{"compound": "Ca2Cu(PO4)2", "space_group": "C2/m, #12", "method": "r2SCAN+U", "mass density [g/cm³]": 3.32, "E_compound − E_competing phases [meV/atom]": 10}
{"compound": "LaCoGe3", "space_group": "I4mm, #107", "method": "r2SCAN+rVV10, for the best-conducting or the mean polarisation", "remark": "above a zero of ε1 at 0.81 eV that is too damped to count", "ħω_p of the lowest plasmon (most conductive polarisation or polarisation average) [eV]": 15.76}
{"compound": "MnRh4In3", "space_group": "P4/mmm, #123", "method": "r2SCAN", "heat of formation [eV per atom]": -0.54}
{"compound": "SrCu3Se3", "space_group": "R-3, #148", "method": "r2SCAN+rVV10", "calculated band gap [eV]": 0.00}